Computed values

Formula & Symmetry & System & Method & Remark & Enthalpy of formation [eV/atom] & measured \\
\hline
Ag6 P2 S7 Te1 & Pm, No. 6 & - & PBEsol & - & -0.15 & - \\
InSbSe3 & Cmc21 & - & rVV10 & - & -0.35 & - \\
tin monoxide (SnO) & Pca21, No. 29 & - & LDA & doubtful: it includes the strain energy of another functional's geometry & -1.45 & SnO (P4/nmm): formation enthalpy = -67.7 kcal/mol (291 K) \\
Sn2 Te3 & R-3m, No. 166 & - & LDA & - & -0.19 & - \\
B2 V3 & Cmcm, No. 63 & - & r2SCAN & - & -0.44 & B2 V3 (P4/mbm): formation enthalpy = -303.76 kJ/mol (298 K) \\
Co2 Fe3 Ni2 & R3m, No. 160 & - & r2SCAN & - & 0.03 & - \\
Sb3As5Te6 & Pm & - & LDA & doubtful: it relaxed to a cell whose proportions differ from the given one's by over 8% & -0.02 & - \\
NbPdTe2 & P21/c & sheet, 1 layer & SevenNet-l3i5 (machine-learned potential) & doubtful: it includes the strain energy of another functional's geometry & -0.45 & - \\
vanadium dioxide (VO2) & Pbca, No. 61 & - & HSE06 & doubtful: it includes the strain energy of another functional's geometry & -2.59 & V2O4 (α, P21/c): formation enthalpy = -341.1 kcal/mol (298 K) \\
Al4 La3 Lu1 O12 & Im-3m, No. 229 & - & r2SCAN & - & -3.56 & - \\
As3 Hf1 Ni4 P1 Ti1 Zr1 & Pm, No. 6 & - & PBEsol & - & -0.87 & - \\
Co3 Cu4 & R3, No. 146 & - & r2SCAN & doubtful: it includes the strain energy of another functional's geometry & 0.14 & - \\